Computed values

- SnGe₂N₄ (space group Imma), +0.5% biaxial strain in the (010) plane: DFT (PBEsol) average volume per atom 11.1 Å^3/atom
- V₂In (space group I4/mmm), on the lattice of V2Al: OFR2 mean density of states in a window of roughly ±0.2 eV centred on E_F 0.682 states/eV per atom, ⟨v_F⟩ 3.476 10⁵ m/s
- laitakarite (Bi₄Se₃), -1.5% uniaxial strain along [1-100]: GFN1-xTB (tight binding) (remark: without LO-TO splitting) highest optical phonon frequency at Γ 192 1/cm
- Na₂CdSnSe₂S₂ (space group C2): DFT (PBEsol) electron effective mass m* 0.25 m_e
- Na₃AgTe (space group P6₃/m): DFT (r2SCAN) calculated density 3.457 g/cm³, average distance from each atom to its closest neighbor 2.895 Å, a-axis length 8.145 Å, lattice constant c 5.092 Å, Na-site bond length averaged over the 4 nearest neighbours 3.188 Å
- ordered Sc₀.₂₅Ga₀.₅Al₀.₂₅N (space group Pmm2): DFT (r2SCAN) E_f -1.13 eV/atom
- TaNbCu₃Al₃ (space group P4mm), -3% biaxial strain in the (001) plane: DFT (PBEsol) mean density of states in a window of roughly ±0.2 eV centred on E_F 0.502 states/eV per atom, strain energy 19.25 meV per atom, average in-plane stress (tensile positive) -7.587 GPa
- ZnSi₃ (space group P6̄m2): HISS mean density of states in a window of roughly ±0.2 eV centred on E_F 0.321 states/eV per atom, ⟨v_F⟩ 12.64 10⁵ m/s
- AuPS2 (space group Pm), +2% biaxial strain in the (100) plane: rVV10 lowest zone-centre optic mode frequency (negative when imaginary) 80.73 1/cm
- Hf₂GaP (space group Cmcm): r2SCAN+SOC (remark: doubtful: it includes the strain energy of another functional's geometry) E_f -1.00 eV/atom
- PbSnSSe (space group R3m), +2.4% biaxial strain in the (0001) plane, other dimensions held: SCAN (remark: doubtful: the cells may differ in a second way, such as a distortion that only some of them made, so their differences needn't come from the stated change) theoretical minimum vertical band gap 0.492 eV
- K₂VCl₃F (space group Immm): DFT (r2SCAN) (remark: not the ground state; doubtful) electron effective mass m* 0.97 m_e
- Zn₄TeSeCl₄ (space group C2/m): PBEsol+D3(BJ) theoretical band gap E_g 0.00 eV
- SrMg₂Zn₂ (space group C2/m): hybrid DFT (HSE06) mean density of states in a window of roughly ±0.2 eV centred on E_F 0.547 states/eV per atom
- ordered In₀.₂Al₀.₈Sb₀.₂As₀.₈ (space group R3m), -1% biaxial strain in the (11-20) plane: DFT (PBEsol) average volume per atom 24.7 Å^3/atom
- Fe₂Pd₃Zn (space group P4/mmm): DFT (LDA) average volume per atom 13.0 Å^3/atom
- TaW₂Mo (space group Immm), at 4 GPa: DFT (PBEsol) lowest zone-centre optic mode frequency (negative when imaginary) 155.0 1/cm
- CsNaMg2SbAs (space group Imm2): optPBE-vdW average volume per atom 32.3 Å^3/atom
- CdZn₃GeO₆ (space group R3m): DFT (PBEsol) theoretical band gap E_g 0.00 eV
- ZrGa₂Al (space group P4/mmm): DFT (PBEsol) (remark: doubtful) ⟨v_F⟩ 6.889 10⁵ m/s
- ordered In₀.₅Ga₀.₅ (space group P4/mmm): DFT (r2SCAN) calculated density 6.904 g/cm³, average distance from each atom to its closest neighbor 3.104 Å, a-axis length 3.280 Å, lattice constant c 4.126 Å, Ga-site bond length averaged over the 12 nearest neighbours 3.163 Å
- HgZn4SeTe4 (space group Cm), +0.75% biaxial strain in the (001) plane: DFT (PBEsol) (remark: without LO-TO splitting) highest optical phonon frequency at Γ 206 1/cm
- SrInSn (space group P6₃mc): DFT (LDA) mean density of states in a window of roughly ±0.2 eV centred on E_F 0.533 states/eV per atom
- V₅Ru (space group Cmmm), +1.5% biaxial strain in the (100) plane: hybrid DFT (HSE06) theoretical band gap E_g 0.00 eV
- ordered HgS₀.₂₅Te₀.₇₅ (space group Pmm2): DFT (PBEsol) theoretical band gap E_g 0.00 eV
- LiTlSSe (space group I2₁2₁2₁): DFT (r2SCAN) E_f -0.76 eV/atom
- Lu₃FeSb (space group Pm3̄m): PET-OMat-S (machine-learned potential) E_f -0.20 eV/atom
- rhombohedral Al₄C₃, -1.5% uniaxial strain along [1-100], other dimensions held: hybrid DFT (HSE06) theoretical minimum vertical band gap 2.909 eV
- YSO (space group Cmce): DFT (PBEsol) lowest zone-centre optic mode frequency (negative when imaginary) 74.24 1/cm
- TiMo₃ (space group P4/mmm): DFT (r2SCAN) K_0 224 GPa
- hexagonal ZnTiO₃, +2.25% uniaxial strain along [0001]: DFT (LDA) strain energy 3.300 meV per atom, tension-positive uniaxial stress 4.892 GPa
- Tl₂AgBiCl₆ (space group Fm3̄m): DFT (r2SCAN) m_h* (harmonic average over directions) 0.420 m_e